Simulation summary

With r²SCAN, we obtain for Pb3Mg3(TeO6)(PO4)2 (P321) a calculated least direct gap of 4.10 eV and a calculated band gap with spin-orbit coupling of 3.65 eV. Measurements on it find a band gap of 4.96 eV (trigonal).

Calculations on Ba2NdRuO6 (C2/m) with r²SCAN yield a rms displacement along one axis at 298 K (Ba) of 0.095 Å, a rms displacement along one axis at 298 K (Nd) of 0.065 Å, a rms displacement along one axis at 298 K (Ru) of 0.056 Å and a rms displacement along one axis at 298 K (O) of 0.108 Å.